Computed values

crystal  space group  system  theory  result  measured
monoclinic hafnium oxide  -  Rh atom occupying a Hf lattice site ($\mathrm{Rh_{Hf}}$), on 1 of 8 sublattice sites  hybrid DFT (HSE06)  computed largest energy gap near the Fermi level 2.005 eV; computed energy gap between occupied and unoccupied states 2.005 eV; total spin moment per cell 1 μB; maximum atom-resolved spin moment 0.542 μB  undoped HfO2 (monoclinic, P21/c): band gap = 6.0 eV (approximate)
Mg3MnSn2Br18  P-1  -  LAK  maximum atom-resolved spin moment 3.402 μB  -
silicon monosulfide  No. 36  2D sheet, layer number N = 1  DFT (r2SCAN)  electron affinity (EA) 4.66 eV  -
PbCdSeTe  No. 1  neutral Pb-on-Se antisite ($\mathrm{Pb_{Se}}$) (next to 1 Cd and 2 Pb), simulation box of 36 atoms  rVV10  mean outward relaxation of the nearest neighbours around the defect 0.064 Å; displacement d$_{max}$ of the most displaced host atom 0.699 Å  -